harmonic transition-state theory on optB88-vdW//rev-vdW-DF2 predicts that SiCl2OC(CH3)(CHC(CH3)(O))(a) fragmentation to SiClOC(CH3)(CHC(CH3)(O))(a) + Cl(a) on (110)-oriented CsCl-type RuSi with Ru and Si in the terminating layer (remark: the same calculation in rev-vdW-DF2 missed its lab check on barriers; the saddle has no imaginary mode on a rigid slab) has a lg(k_fwd/s⁻¹) at 200 °C of 6.0, a lg(k_fwd/s⁻¹) at 300 °C of 7.3, a lg(k_fwd/s⁻¹) at 400 °C of 8.1 and a log10 of the reverse rate constant in s⁻¹ at 300 °C, per site at unit coverages of 11.7. harmonic transition-state theory on optB88-vdW//rev-vdW-DF2 gives SiCl2CH3* dissociation to SiClCH3* + Cl* at the (111) surface of copper (remark: the same calculation in rev-vdW-DF2 missed its lab check on barriers) a lg(k_fwd/s⁻¹) at 200 °C of 9.8, a lg(k_fwd/s⁻¹) at 300 °C of 10.3, a lg(k_fwd/s⁻¹) at 400 °C of 10.7 and a log10 of the reverse rate constant in s⁻¹ at 300 °C, per site at unit coverages of 10.8. harmonic transition-state theory on optB88-vdW//rev-vdW-DF2 gives the reaction Hhfac* → hfac* + H* on Ru(0001) (Hhfac: hexafluoroacetylacetone (enol), hfac: hexafluoroacetylacetonate) (remark: the same calculation in rev-vdW-DF2 missed its lab check on barriers) a lg(k_fwd/s⁻¹) at 200 °C of 6.4, a lg(k_fwd/s⁻¹) at 300 °C of 7.6, a lg(k_fwd/s⁻¹) at 400 °C of 8.4, a log10 of the reverse rate constant in s⁻¹ at 300 °C, per site at unit coverages of 2.7 and a common logarithm of the reaction probability per molecule striking the surface from the gas at 300 °C of 0.0. harmonic transition-state theory on r²SCAN+rVV10//rev-vdW-DF2 gives dissociation of adsorbed NHNH into 2 adsorbed NH on the Hf/N-terminated HfN(100) surface (remark: the same calculation in rev-vdW-DF2 missed its lab check on barriers; the program warned about an electronic state) a lg(k_fwd/s⁻¹) at 200 °C of 2.3, a lg(k_fwd/s⁻¹) at 300 °C of 4.1, a lg(k_fwd/s⁻¹) at 400 °C of 5.5, a log10 of the reverse rate constant in s⁻¹ at 300 °C, per site at unit coverages of -4.3 and a common logarithm of the reaction probability per molecule striking the surface from the gas at 300 °C of 0.0. harmonic transition-state theory on optB88-vdW//rev-vdW-DF2 gives Ti(HI)(NH)I3* formation from Ti(NH2)I4* on N/Ti-terminated TiN(100) (remark: the same calculation in rev-vdW-DF2 missed its lab check on barriers; further bonds break past the saddle) a lg(k_fwd/s⁻¹) at 200 °C of 1.7, a lg(k_fwd/s⁻¹) at 300 °C of 3.6, a lg(k_fwd/s⁻¹) at 400 °C of 5.0 and a log10(k_rev/s⁻¹) at 300 °C of 10.3. harmonic transition-state theory on optB88-vdW//rev-vdW-DF2 predicts that the CoCl2* + SiI3* → CoCl* + SiClI3* step on the (100) surface of CoSi with mixed Co/Si termination (remark: the same calculation in rev-vdW-DF2 missed its lab check on barriers; only an estimate, as no saddle converged; further bonds break past the saddle) has a log10 of the forward rate constant in site⁻¹ s⁻¹ at 200 °C and unit coverages of 6.5, a log10 of the forward rate constant in site⁻¹ s⁻¹ at 300 °C and unit coverages of 7.6 and a log10 of the forward rate constant in site⁻¹ s⁻¹ at 400 °C and unit coverages of 8.4. harmonic transition-state theory on optB88-vdW//rev-vdW-DF2 predicts that the reaction SiCl2CH2CHCH2* → CH2CHCH2* + SiCl2* on Ni/Si-terminated NiSi(111) (remark: the same calculation in rev-vdW-DF2 missed its lab check on barriers; the saddle has no imaginary mode on a rigid slab) has a lg(k_fwd/s⁻¹) at 200 °C of -2.5, a lg(k_fwd/s⁻¹) at 300 °C of 0.2, a lg(k_fwd/s⁻¹) at 400 °C of 2.1 and a log10 of the reverse rate constant in s⁻¹ at 300 °C, per site at unit coverages of -3.7. harmonic transition-state theory on rev-vdW-DF2 predicts that loss of one H atom from adsorbed CH2CCH2 to the surface, forming CH2CCH* and H*, on Al-terminated RuAl(100) (remark: this method missed its lab check on barriers) has a lg(k_fwd/s⁻¹) at 200 °C of 0.3, a lg(k_fwd/s⁻¹) at 300 °C of 2.5, a lg(k_fwd/s⁻¹) at 400 °C of 4.1, a log10 of the reverse rate constant in s⁻¹ at 300 °C, per site at unit coverages of 4.5 and a common logarithm of the reaction probability per molecule striking the surface from the gas at 300 °C of -0.2. harmonic transition-state theory on r²SCAN+rVV10//rev-vdW-DF2 predicts that CH3CH(CH3)OH* dissociation to CH3CH(CH2)OH* + H* at the (110) surface of tungsten (remark: the same calculation in rev-vdW-DF2 missed its lab check on barriers) has a lg(k_fwd/s⁻¹) at 200 °C of 6.4, a lg(k_fwd/s⁻¹) at 300 °C of 7.4, a lg(k_fwd/s⁻¹) at 400 °C of 8.1, a log10 of the reverse rate constant in s⁻¹ at 300 °C, per site at unit coverages of 0.6 and a common logarithm of the reaction probability per molecule striking the surface from the gas at 300 °C of 0.0. harmonic transition-state theory on rev-vdW-DF2 predicts that the step in which adsorbed CH3 and adsorbed O react to give adsorbed CH2 and adsorbed OH on Mo(321) (remark: this method missed its lab check on barriers) has a log10 of the forward rate constant in site⁻¹ s⁻¹ at 200 °C and unit coverages of -1.2, a log10 of the forward rate constant in site⁻¹ s⁻¹ at 300 °C and unit coverages of 1.2, a log10 of the forward rate constant in site⁻¹ s⁻¹ at 400 °C and unit coverages of 3.0 and a log10 of the reverse rate constant in s⁻¹ at 300 °C, per site at unit coverages of 7.0. harmonic transition-state theory on r²SCAN+rVV10//rev-vdW-DF2 gives the decomposition SiH3F* → SiH2F* + H* over MnP-structured RhSi (011), Si termination, axes b < a < c (remark: the same calculation in rev-vdW-DF2 missed its lab check on barriers; no saddle was found on the path) a lg(k_fwd/s⁻¹) at 200 °C of 9.5, a lg(k_fwd/s⁻¹) at 300 °C of 10.5, a lg(k_fwd/s⁻¹) at 400 °C of 11.2, a log10 of the reverse rate constant in s⁻¹ at 300 °C, per site at unit coverages of 2.9 and a common logarithm of the reaction probability per molecule striking the surface from the gas at 300 °C of 0.0. harmonic transition-state theory on r²SCAN+rVV10//rev-vdW-DF2 gives dissociation of adsorbed SiClI into SiI* and Cl* on Si-terminated t-WSi2(112) (tetragonal) (remark: the same calculation in rev-vdW-DF2 missed its lab check on barriers) a lg(k_fwd/s⁻¹) at 200 °C of 8.7, a lg(k_fwd/s⁻¹) at 300 °C of 9.3, a lg(k_fwd/s⁻¹) at 400 °C of 9.8 and a log10 of the reverse rate constant in s⁻¹ at 300 °C, per site at unit coverages of 6.1. harmonic transition-state theory on optB88-vdW//rev-vdW-DF2 predicts that the reaction Al(CH3)2ClI* + TaI4* → Ta(CH3)I4* + Al(CH3)ClI* on the Al-terminated Al3Ta(110) surface (remark: the same calculation in rev-vdW-DF2 missed its lab check on barriers; only an estimate, as no saddle converged) has a log10 of the forward rate constant in site⁻¹ s⁻¹ at 200 °C and unit coverages of -9.4, a log10 of the forward rate constant in site⁻¹ s⁻¹ at 300 °C and unit coverages of -5.7, a log10 of the forward rate constant in site⁻¹ s⁻¹ at 400 °C and unit coverages of -3.1 and a log10 of the reverse rate constant in s⁻¹ at 300 °C, per site at unit coverages of 1.5. harmonic transition-state theory on rev-vdW-DF2 predicts that the dissociation step *N2 → 2 *N on the (110) facet of RhAl terminated by both Al and Rh (remark: this method missed its lab check on barriers; a much lower path may exist) has a lg(k_fwd/s⁻¹) at 200 °C of -21.0, a lg(k_fwd/s⁻¹) at 300 °C of -15.3, a lg(k_fwd/s⁻¹) at 400 °C of -11.3, a log10 of the reverse rate constant in s⁻¹ at 300 °C, per site at unit coverages of -8.9 and a common logarithm of the reaction probability per molecule striking the surface from the gas at 300 °C of -26.1. harmonic transition-state theory on optB88-vdW//rev-vdW-DF2 gives Ir(CH2CHCH2)2* → Ir(CH2CHCH2)* + CH2CHCH2* on Si-terminated IrSi(011) (lattice parameters b < a < c) (remark: the same calculation in rev-vdW-DF2 missed its lab check on barriers; the barrier may be too low, as DFT didn't follow the whole path) a lg(k_fwd/s⁻¹) at 200 °C of 10.8, a lg(k_fwd/s⁻¹) at 300 °C of 11.4, a lg(k_fwd/s⁻¹) at 400 °C of 11.8 and a log10 of the reverse rate constant in s⁻¹ at 300 °C, per site at unit coverages of 5.3. harmonic transition-state theory on r²SCAN+rVV10//rev-vdW-DF2 predicts that the reaction Ir(EtCp)(cod)* → Ir(cyclo[CCH2CH2CHCHCH2CH2CH])(EtCp)* + H* on Ir(111) precovered with 7.4 O per nm² (1.61 nm² cell, cod: 1,5-cyclooctadiene) (remark: the same calculation in rev-vdW-DF2 missed its lab check on clean surfaces' barriers; includes a transfer of charge that depends on the cell, and is probably overstated; may be too fast, as any rise to the separated fragments isn't counted) has a lg(k_fwd/s⁻¹) at 200 °C of 2.8, a lg(k_fwd/s⁻¹) at 300 °C of 4.6 and a lg(k_fwd/s⁻¹) at 400 °C of 5.9. harmonic transition-state theory on optB88-vdW//rev-vdW-DF2 predicts that the reaction Mo((CH3)3CN)2(N(CH3)2)2* → Mo((CH3)3CN)2(CH3NCH2)(N(CH3)2)* + H* on Si-terminated hexagonal MoSi2(10-11) (remark: the same calculation in rev-vdW-DF2 missed its lab check on barriers; further bonds break past the saddle) has a lg(k_fwd/s⁻¹) at 200 °C of 2.5, a lg(k_fwd/s⁻¹) at 300 °C of 4.4, a lg(k_fwd/s⁻¹) at 400 °C of 5.7, a log10 of the reverse rate constant in s⁻¹ at 300 °C, per site at unit coverages of -1.6 and a common logarithm of the reaction probability per molecule striking the surface from the gas at 300 °C of -0.2. harmonic transition-state theory on RPBE//rev-vdW-DF2 predicts that C2H4* dissociation to 2 CH2* on Rh(211) has a lg(k_fwd/s⁻¹) at 200 °C of 1.8, a lg(k_fwd/s⁻¹) at 300 °C of 3.8, a lg(k_fwd/s⁻¹) at 400 °C of 5.2, a log10 of the reverse rate constant in s⁻¹ at 300 °C, per site at unit coverages of 4.9 and a common logarithm of the reaction probability per molecule striking the surface from the gas at 300 °C of -4.7. harmonic transition-state theory on r²SCAN+rVV10//rev-vdW-DF2 predicts that the reaction Ni(iPr-amd)2* → Ni(CH3CH(CH2)NC(CH3)NCH(CH3)CH3)(iPr-amd)* + H* on Al/Ni-terminated NiAl(110) precovered with 2.4 CH3 per nm² (1.64 nm² cell, iPr-amd: N,N'-diisopropylacetamidinate) (remark: the same calculation in rev-vdW-DF2 missed its lab check on clean surfaces' barriers; may be too fast, as any rise to the separated fragments isn't counted) has a lg(k_fwd/s⁻¹) at 200 °C of 3.6, a lg(k_fwd/s⁻¹) at 300 °C of 5.2 and a lg(k_fwd/s⁻¹) at 400 °C of 6.4. harmonic transition-state theory on RPBE//rev-vdW-DF2 gives the CoCl(a) → Co(a) + Cl(a) dissociation step on the Co(0001) facet (remark: the saddle has no imaginary mode on a rigid slab) a lg(k_fwd/s⁻¹) at 200 °C of 6.7, a lg(k_fwd/s⁻¹) at 300 °C of 7.6, a lg(k_fwd/s⁻¹) at 400 °C of 8.3 and a log10 of the reverse rate constant in s⁻¹ at 300 °C, per site at unit coverages of 10.1. harmonic transition-state theory on r²SCAN+rVV10//rev-vdW-DF2 predicts that the splitting of surface-bound Ta(HCl)(NH)Cl3 into surface-bound Ta(NH)Cl3 and HCl on the nitrogen-terminated (10-11) face of the epsilon phase of TaN (remark: the same calculation in rev-vdW-DF2 missed its lab check on barriers; a reactant or product has no intact minimum) has a lg(k_fwd/s⁻¹) at 200 °C of 12.3, a lg(k_fwd/s⁻¹) at 300 °C of 12.4 and a lg(k_fwd/s⁻¹) at 400 °C of 12.5. harmonic transition-state theory on optB88-vdW//rev-vdW-DF2 predicts that the elementary step CpH* → (Cp)* + H* over Ni(111) (remark: the same calculation in rev-vdW-DF2 missed its lab check on barriers) has a lg(k_fwd/s⁻¹) at 200 °C of 10.3, a lg(k_fwd/s⁻¹) at 300 °C of 10.8, a lg(k_fwd/s⁻¹) at 400 °C of 11.2, a log10 of the reverse rate constant in s⁻¹ at 300 °C, per site at unit coverages of 4.7 and a common logarithm of the reaction probability per molecule striking the surface from the gas at 300 °C of 0.0. harmonic transition-state theory on r²SCAN+rVV10//rev-vdW-DF2 gives loss of one H atom from adsorbed SiH3I to the surface, forming SiH2I* and H*, on Si-terminated NbSi2(10-12) (remark: the same calculation in rev-vdW-DF2 missed its lab check on barriers; it probably has a faster way to split; the saddle is mainly another motion than the bond's breaking) a lg(k_fwd/s⁻¹) at 200 °C of 10.8, a lg(k_fwd/s⁻¹) at 300 °C of 11.0, a lg(k_fwd/s⁻¹) at 400 °C of 11.2 and a common logarithm of the reaction probability per molecule striking the surface from the gas at 300 °C of -0.5. harmonic transition-state theory on optB88-vdW//rev-vdW-DF2 gives Al(C2H5)2I(a) → Al(C2H5)I(a) + C2H5(a), Al3Sc(111), Al/Sc termination (remark: the same calculation in rev-vdW-DF2 missed its lab check on barriers; an adsorbate has partly split) a lg(k_fwd/s⁻¹) at 200 °C of 4.9, a lg(k_fwd/s⁻¹) at 300 °C of 6.1 and a lg(k_fwd/s⁻¹) at 400 °C of 7.0.